Computed values

| compound | space group | case | functional | remark | surface energy σ [J m-2] |
|---|---|---|---|---|---|
| ScZrTe | P4/nmm | (101) surface, 10.9 Å film | GGA-PBEsol | - | 1.60 |
| ordered In<sub>0.5</sub>Al<sub>0.5</sub>P<sub>0.5</sub>As<sub>0.5</sub> | Pmm2 | (100)-oriented surface, 10.2 Å film | GGA-PBEsol | - | 0.75 |
| CdPb<sub>2</sub>Te<sub>3</sub> | Immm | (001)-oriented surface, 6.6 Å film | GGA-PBEsol | - | 0.53 |
| scheelite-type VYO<sub>4</sub> | - | (101)-oriented surface, 9.1 Å film | AM05 | doubtful: it includes the strain energy of another functional's geometry | 0.94 |